Computed values

Compound & Symmetry & Case & Theory & Remark & Result \\
\hline
In$_2$GaAlO$_6$ & R3 & - & PBE & doubtful & hole mass (harmonic mean over directions) 1.991 m_e \\
AlBN2 & P3m1 & at 5 GPa & PBE & - & hole mass (harmonic mean over directions) 0.913 m_e \\
Al4PAs3 & Pmm2 & - & LDA & doubtful & hole mass (harmonic mean over directions) 0.290 m_e \\
RbAgO & P4/nmm & - & r2SCAN & doubtful & hole mass (harmonic mean over directions) 2.540 m_e \\
TaNbO$_5$ & P2/m & +1% biaxial strain in the (100) plane, other dimensions held & PBEsol & - & hole mass (harmonic mean over directions) 1.771 m_e; energy relative to the unstrained cell 2.773 meV/atom; mean in-plane stress, positive in tension 4.085 GPa \\
LaLuScAlO6 & R3 & - & WC & doubtful & hole mass (harmonic mean over directions) 1.351 m_e \\
MgGeO3 & I4/mcm & at 7.5 GPa & LDA & doubtful & hole mass (harmonic mean over directions) 2.075 m_e \\
Pb2ZrHfO6 & P4mm & - & PBEsol & - & hole mass (harmonic mean over directions) 0.558 m_e \\
Ba$_4$HfZr$_3$O$_{12}$ & Im$\bar{3}$m & +2% biaxial strain in the (001) plane & PBE & doubtful & hole mass (harmonic mean over directions) 1.208 m_e \\
Sc$_4$In$_3$GaN$_8$ & Pm & - & PBEsol & - & hole mass (harmonic mean over directions) 0.521 m_e \\
WMo3S6Se2 & Cm & - & GLLB-SC & - & hole mass (harmonic mean over directions) 0.835 m_e \\
cubic K$_2$TeCl$_6$ & - & at 1 GPa & LDA & - & hole mass (harmonic mean over directions) 1.387 m_e \\